Calculated properties

CoHf2IrLa in Cmcm was studied in MACE-MPA-0 (machine-learned potential), where its polycrystalline shear modulus in the Voigt-Reuss-Hill approximation equals 26.54 GPa, its Hill Young's modulus E_H equals 72.76 GPa, its Poisson's ratio (Hill) equals 0.370, its longitudinal sound velocity v_l (polycrystalline) equals 3.361 km/s, its S-wave velocity of the polycrystalline material equals 1.524 km/s and its Debye temperature (elastic) equals 183.4 K.
AsCaMn in P4/nmm (on the lattice of BaMnAs) was studied in rVV10, where its density of states N(E) averaged over approximately E_F ± 0.2 eV equals 0.472 states/eV per atom, its spin polarisation of the electronic states near the Fermi level equals -31.62 % and its largest atomic spin magnetic moment equals 2.052 Bohr magnetons.
Hf3S2SeTe3 in R3 was studied in r2SCAN+D3(BJ), where its softest optical mode frequency at q = 0 (negative if unstable) equals 62.85 1/cm.
Ag2Br6Th in P-31m was studied in r2SCAN+D3(BJ), where its E_form equals -1.46 eV per atom.